Within DFT-r2SCAN, Ti2Ag (I4/mmm) is found to have a N(E) within ~0.2 eV of E_F of 0.587 states/eV per atom and an average Fermi velocity of 3.820 10⁵ m/s.
Within PBE+rVV10L, Heusler GeLiPd2 (Fm-3m) is found to have a N(E) within ~0.2 eV of E_F of 0.456 states/eV per atom and an average Fermi velocity of 7.060 10⁵ m/s.
Hf2SSe2Te (P3m1) (at 2 gigapascals) was studied in rev-vdW-DF2, where its N(E) within ~0.2 eV of E_F equals 0.176 states/eV per atom.
Within WC+SOC, cubic BaFeO3 (Pm-3m) is found to have a N(E) within ~0.2 eV of E_F of 0.230 states/eV per atom and a largest on-site spin moment of 2.739 μ_B.
Within DFT-PBEsol, RuCS (Pmn21) (-2.4% biaxial strain in the (100) plane) is found to have a N(E) within ~0.2 eV of E_F of 0.275 states/eV per atom.
A-site-ordered perovskite BaLaCo2O6 (P4/mmm) was studied in DFT-r2SCAN, where its N(E) within ~0.2 eV of E_F equals 0.464 states/eV per atom, its DOS spin polarization near E_F equals -55.38 % and its largest on-site spin moment equals 1.967 μ_B.
Within DFT-r2SCAN, AlIrNiRh (R3m) is found to have a N(E) within ~0.2 eV of E_F of 1.283 states/eV per atom.
GdPt4In (F-43m) (-0.75% biaxial strain in the (001) plane) was studied in DFT-PBEsol, where its N(E) within ~0.2 eV of E_F equals 0.567 states/eV per atom, its DOS spin polarization near E_F equals -1.37 %, its largest on-site spin moment equals 6.915 μ_B, its energy relative to the unstrained structure equals 1.378 meV/atom and its mean biaxial stress (tension positive) equals -1.670 GPa.
Within LAK, Ag3Al3Cu4 (P3m1) (remark: doubtful) is found to have a N(E) within ~0.2 eV of E_F of 0.190 states/eV per atom.
Within DFT-r2SCAN, NiPt (Pm-3m) (at 1.5 gigapascals) is found to have a N(E) within ~0.2 eV of E_F of 1.501 states/eV per atom and an average Fermi velocity of 3.532 10⁵ m/s.
Within DFT-PBE, delta′-NNb (ε_biax = +2.4% in the (0001) plane) is found to have a N(E) within ~0.2 eV of E_F of 0.241 states/eV per atom and an average Fermi velocity of 4.778 10⁵ m/s.
Al2NP (P-3m1) was studied in DFT (LDA), where its N(E) within ~0.2 eV of E_F equals 0.295 states/eV per atom and its average Fermi velocity equals 9.966 10⁵ m/s.
Within DFT-PBE, Al7Co (Pmmm) (ε_biax = +1.5% in the (001) plane) is found to have a N(E) within ~0.2 eV of E_F of 0.378 states/eV per atom, an energy relative to the unstrained structure of 3.811 meV/atom and a mean biaxial stress (tension positive) of 2.610 GPa.
InS2Ta (P-6m2) (under uniaxial strain of +1.5% in the [1-100] direction) was studied in AM05, where its N(E) within ~0.2 eV of E_F equals 0.315 states/eV per atom and its average Fermi velocity equals 5.099 10⁵ m/s.
Zn3CSe (Pmmm) was studied in DFT (LDA), where its N(E) within ~0.2 eV of E_F equals 0.152 states/eV per atom.
Within DFT-PBE, gray tin (Sn) (at 3 gigapascals) (remark: doubtful) is found to have a N(E) within ~0.2 eV of E_F of 0.054 states/eV per atom.